compound & symmetry & system & method & result \\
\hline
Ca2ZrSnN4 & No. 10 & In substitutional on Ca (site 2 of 2), 1 out of 8 & hybrid DFT (HSE06) & theoretical maximum gap around the Fermi energy 2.244 eV; theoretical gap between the highest occupied and lowest unoccupied levels 0.000 eV \\
Ca3Pd & No. 62 & - & DFT (r2SCAN) & density of electronic states g(E) within roughly 0.4 eV on either side of the Fermi level 0.635 states/eV per atom \\
Ti2Si(100) surface & No. 140 & t_film = 15.2 Å & optB88-vdW & work function Φ 3.38 eV \\
PdGeSe4 & - & nanosheet & hybrid DFT (HSE06) & theoretical maximum gap around the Fermi energy 1.033 eV; theoretical gap between the highest occupied and lowest unoccupied levels 1.033 eV \\